First-principles data

Calculations on triclinic C4 N4 O4 Sr2 (space group P1) with r2SCAN+rVV10 yield a volume per atom of 12.1 Å^3/atom. Calculations on trigonal Ba2 Cs1 Na1 O9 U2 (space group P-3m1) with HSE yield a calculated smallest direct gap of 3.81 eV.